First-principles data

Fe₂Co₂Ni intermetallic [R3m, No. 160], (112̄0)-oriented surface, film thickness 3.7 Å / HSE12s / calculated E_g 0.00 eV
TaPt intermetallic [Cmcm, No. 63], (110)-oriented surface, film thickness 10.8 Å / DFT-PBEsol / work function 4.29 eV
TiGeO₄ [C2/m, No. 12], (110)-oriented surface, film thickness 10.5 Å / hybrid DFT (HSE06) / calculated E_g 4.49 eV
alpha-quartz germanium dioxide [P3₁21, No. 152], substitutional Ni on the Ge site, 1 out of 9 / DD-r²SCANH / calculated HOMO-LUMO gap 2.715 eV / total spin moment per cell 4 μ_B / maximum site-projected spin moment 2.243 μ_B
SrMg₄La intermetallic [F4̄3m, No. 216], neutral native Mg interstitial, 24 atoms/cell / DFT (r2SCAN) / maximum change in position of a host atom 0.771 Å
Ba2Bi2Se5 [P-3m1], Te substituting for Se (next to 3 Bi), 1 in 20 / SevenNet-0+D3(BJ) (machine-learned potential) / substitution energy E_sub 0.16 eV
hafnium silver antimonide Hf₆AgSb₂ [P6̄2m, No. 189], (101̄0)-oriented surface, film thickness 13.3 Å / hybrid DFT (HSE06) (remark: doubtful: it includes the strain energy of another functional's geometry) / surface energy γ 1.77 J/m^2
Ca₂ScAg₃ intermetallic [P4/mmm, No. 123], substitutional Cd on the Ag site (14-fold site), 1 out of 12 / MS-PBEl (remark: doubtful: it includes the strain energy of another functional's geometry) / substitution energy E_sub 0.01 eV